First-principles data

Calculations on a neutral missing sulfur atom in a sheet of WSSe (36-atom supercell) with PBE (remark: doubtful) yield an E$_{vac}$ − E$_{CBM}$ of 4.4 eV.
Calculations on a neutral Sb vacancy in SbTe2I in Pmma (32-atom cell) with r²SCAN yield a mean outward relaxation of the nearest neighbours around the defect of -0.269 Å and a displacement d$_{max}$ of the most displaced host atom of 0.467 Å.
With PBE, we obtain for the (001) surface of lautite (CuAsS) in Pnma (8.2 Å film) an electron work function of 4.9 eV.
Calculations on a monoclinic AgBi$_2$S$_3$Br(010) slab in P2$_1$/m (slab thickness = 6.0 Å) with HSE06@PBE yield a calculated E$_{gap}$ of 1.7 eV.
With PBEsol, we obtain for ZrHfC2 in R-3m a volume of 12 A^3/atom.
Calculations on a monoclinic Ti$_2$Ni$_2$GeSi(010) slab in P2$_1$/m (slab thickness = 7.3 Å) with LDA (remark: doubtful: it includes the strain energy of another functional's geometry) yield a surface energy of 2.9 J m⁻².
Calculations on a full-Heusler Co$_2$ZrGa(110) slab (slab thickness = 4.2 Å) with CHGNet 0.3.0 (machine-learned potential) yield a surface energy of 1.1 J m⁻².
Calculations on a hexagonal TaNbN$_2$(11-20) slab in P-6m2 (slab thickness = 8.9 Å) with PBEsol yield an average nearest-neighbor distance of 2.102 Å, a z$_{max}$ − z$_{min}$ of the slab's atomic positions of 7.339 Å and a shortest interatomic distance d$_{min}$ of 2.001 Å.
With optB88-vdW, we obtain for an orthorhombic CoNiCu(110) slab in Imm2 (slab thickness = 10.1 Å) an electronic density of states near the Fermi level (within about 0.2 eV) of 1.179 states/eV per atom, a spin polarisation in the vicinity of the Fermi level of -74.94 % and a maximum local spin moment of 1.705 Bohr magnetons.
Calculations on YScIn2Al8N12 in Cm with PET-OMat-S (machine-learned potential) yield a volume of 12 A^3/atom.
Calculations on a tetragonal Zr$_3$Ga$_2$(100) slab in P4/mbm (slab thickness = 14.5 Å) with PBE yield an electronic density of states near the Fermi level (within about 0.2 eV) of 1.172 states/eV per atom.
With PET-MAD-S 1.6 (machine-learned potential), we obtain for an atomically thin sheet of Hf$_2$ZrSe$_4$STe a mixing energy relative to isostructural Hf$_2$ZrS$_5$Te and Hf$_2$ZrSe$_5$Te sheets of 3.078 meV per atom.
Calculations on a (111)-oriented surface of frankdicksonite (barium fluoride) (slab thickness = 14.5 Å) with r²SCAN yield an E$_{vac}$ − E$_{CBM}$ of 0.7 eV.
With SCAN, we obtain for an atomically thin sheet of 4H-gallium selenide (number of layers: 4) (remark: doubtful) an ionization potential of 5.5 eV. Experimentally, GaSe (phase not stated) has an ionisation energy of 5.4 eV.
With PBE, we obtain for an orthorhombic Ca$_2$SnGe(010) slab in Amm2 (slab thickness = 9.4 Å) an average nearest-neighbor distance of 2.922 Å, a z$_{max}$ − z$_{min}$ of the slab's atomic positions of 7.318 Å and a shortest interatomic distance d$_{min}$ of 2.696 Å.
With HSE06@PBE, we obtain for monoclinic Ga$_8$Se$_7$S in Cm a calculated E$_{gap}$ of 1.6 eV.
With PBE, we obtain for a B1 lead selenide(110) slab (slab thickness = 4.4 Å) (remark: doubtful: it includes the strain energy of another functional's geometry) a surface energy of 0.2 J m⁻².
With r²SCAN, we obtain for orthorhombic RuWO$_5$ in Pmma a length of lattice vector a of 6.874 Å, a lattice parameter b of 3.735 Å and a unit-cell parameter c of 6.233 Å.
Calculations on the (001) surface of α-cristobalite SiO2 in P41212 (7.0 Å film) with PBE+D3(BJ) yield an ionization potential of 8.0 eV. Experiment gives SiO2 (amorphous) an ionisation energy of 9.4 eV.
Calculations on a neutral missing antimony atom in monoclinic GaAlPSb in Cm (-1.5% biaxial epitaxial strain on (10-10) (ordered-phase indexing), 36-atom simulation cell) with PBEsol yield a calculated E$_{gap}$ (HOMO-LUMO) of 0.000 eV.
With PBE, we obtain for the (100) surface of AlGa2PAs2 in Imm2 (8.0 Å film) an ionization potential of 5.2 eV.
Calculations on a neutral missing lithium atom (2-fold site) in orthorhombic LiH$_2$OBr in Cmcm (40-atom supercell) with WC (remark: doubtful: the moment doesn't fit the electron count, so bands are partly filled on this k-mesh) yield a M$_{tot}$ per cell of 0.861 Bohr magnetons and a maximum local spin moment of 0.121 Bohr magnetons.
With PBE+D3(BJ), we obtain for an atomically thin sheet of monoclinic GeSSe in P2$_1$/m (1 layer thick) a cleavage energy of 0.4 J m⁻².
Calculations on a wurtzite boron nitride(10-10) slab (slab thickness = 13.3 Å) with PBE yield an E$_{vac}$ − E$_{CBM}$ of 2.6 eV. Measurements on BN (cubic, F-43m) find an electron affinity of -0.3 eV.
Calculations on an atomically thin sheet of monoclinic TaNbS$_2$Se$_2$ in C2/m (1 layer thick) with PBE+D3(BJ) yield a formation enthalpy of -0.9 eV atom⁻¹.
Calculations on an atomically thin sheet of monoclinic Hf$_2$TiSnS$_8$ in Cm (number of layers: 2) with vdW-DF-cx (remark: doubtful) yield an E$_{vac}$ − E$_{CBM}$ of 5.9 eV.
With r²SCAN, we obtain for Pb2ZrHfO6 in R3m a volume of 14 A^3/atom.
With GFN1-xTB (tight binding), we obtain for a substitutional boron atom in rhombohedral graphite (carbon) (doped with 3.12% boron) a calculated largest energy gap near the Fermi level of 0.242 eV and a calculated E$_{gap}$ (HOMO-LUMO) of 0.000 eV. In experiments on undoped C (phase not stated), the band gap is 5.47 eV (300 K).
Calculations on orthorhombic rubidium aluminate (RbAlO$_2$) in Pna2$_1$ with PBE yield an average electron effective mass of 0.39 m₀.
Calculations on tetragonal Cs$_3$K$_2$Cl$_5$ in P4/mmm with PET-OMat-S (machine-learned potential) yield a formation enthalpy of -2.0 eV atom⁻¹.
Calculations on an atomically thin sheet of MgSbSe$_3$ with revPBE+D3(BJ) yield an E$_{vac}$ − E$_{CBM}$ of 5.2 eV.
With PBE, we obtain for tetragonal WGeSi in I4mm a D(E$_F$) of 0.140 states/eV per atom, an isotropic shear modulus μ (Hill approximation) of 154.9 GPa, an E$_{Hill}$ of 366.7 GPa, an elastic stiffness c11 of 357.5 GPa, an elastic stiffness c12 of 122.2 GPa and an elastic stiffness c13 of 91.86 GPa.